First-principles data

* H2O2 on non-crystalline HfO2 with 6.7 F per nm², molecularly adsorbed at 0.84 per nm²: r2SCAN+rVV10 (remark: one small patch, and a learned potential made the glass; the surface is metastable, as it has a lower form; a bond of the surface opens) min. d(O–Hf), adsorbate O to surface Hf 2.45 angstrom, O-H(ads)···F hydrogen bond length (shortest, H···F) 1.64 angstrom, largest Δd(O-H) on adsorption 0.032 angstrom, largest Δr(O–O) upon adsorption -0.001 angstrom